Simulation summary

amorphous Si95C5 (density 2.326 g/cm³)
functional: r2SCAN+rVV10
remark: a learned potential made the glass
modulus of elasticity: 122 GPa
mean coordination number (MCN): 3.96
mean nearest-neighbour bond distance: 2.320 Å
formation energy per atom: 0.282 eV per atom
p: -0.53 GPa

amorphous Si54H46 (density 2.156 g/cm³)
functional: r2SCAN+rVV10
remark: a learned potential made the glass
modulus of elasticity: 84.5 GPa
mean coordination number (MCN): 4.02
mean nearest-neighbour bond distance: 2.302 Å
formation energy per atom: 0.224 eV per atom
p: 8.5 GPa

amorphous Si60H27N13 (density 1.966 g/cm³)
functional: r2SCAN+rVV10
remark: a learned potential made the glass
modulus of elasticity: 72.2 GPa
mean coordination number (MCN): 3.77
mean nearest-neighbour bond distance: 2.197 Å
formation energy per atom: -0.0549 eV per atom
p: -1.6 GPa

amorphous C58Si42 (density 2.795 g/cm³)
functional: r2SCAN+rVV10
remark: a learned potential made the glass
modulus of elasticity: 300 GPa
mean nearest-neighbour bond distance: 1.870 Å
formation energy per atom: 0.292 eV per atom
p: -7.4 GPa

amorphous C70H30 at 2.146 g/cm³
functional: r2SCAN+rVV10
remark: a learned potential made the glass
modulus of elasticity: 214 GPa
mean coordination number (MCN): 3.32
mean nearest-neighbour bond distance: 1.460 Å
formation energy per atom: 0.277 eV per atom
p: 8.3 GPa

amorphous B46Si37N17 (density 2.293 g/cm³)
functional: r2SCAN+rVV10
remark: a learned potential made the glass
modulus of elasticity: 156 GPa
mean coordination number (MCN): 4.22
mean nearest-neighbour bond distance: 1.916 Å
formation energy per atom: -0.0696 eV per atom
p: -2.6 GPa

amorphous Si33H26N23C18 (density 2.713 g/cm³)
functional: r2SCAN+rVV10
remark: a learned potential made the glass
modulus of elasticity: 211 GPa
mean nearest-neighbour bond distance: 1.808 Å
formation energy per atom: -0.375 eV per atom
p: 5.1 GPa

amorphous Si87N7C6 (density 2.336 g/cm³)
functional: r2SCAN+rVV10
remark: a learned potential made the glass
modulus of elasticity: 125 GPa
mean nearest-neighbour bond distance: 2.260 Å
formation energy per atom: 0.170 eV per atom
p: -2.4 GPa

amorphous B80H20 (density 2.191 g/cm³)
functional: r2SCAN+rVV10
remark: a learned potential made the glass
modulus of elasticity: 303 GPa
mean coordination number (MCN): 6.15
mean nearest-neighbour bond distance: 1.769 Å
formation energy per atom: 0.128 eV per atom
p: 9.5 GPa

amorphous Si33B26H22N19 at 1.911 g/cm³
functional: r2SCAN+rVV10
remark: a learned potential made the glass
modulus of elasticity: 84.9 GPa
mean coordination number (MCN): 3.83
mean nearest-neighbour bond distance: 1.916 Å
formation energy per atom: -0.246 eV per atom
p: -1.3 GPa

amorphous Si (density 2.402 g/cm³)
functional: r2SCAN+rVV10
remark: a learned potential made the glass
modulus of elasticity: 127 GPa
mean coordination number (MCN): 4.00
mean nearest-neighbour bond distance: 2.338 Å
formation energy per atom: 0.234 eV per atom
p: 2.8 GPa

amorphous Si52C26N22 (density 2.328 g/cm³)
functional: r2SCAN+rVV10
remark: a learned potential made the glass
modulus of elasticity: 159 GPa
mean nearest-neighbour bond distance: 1.902 Å
formation energy per atom: -0.129 eV per atom
p: -6.4 GPa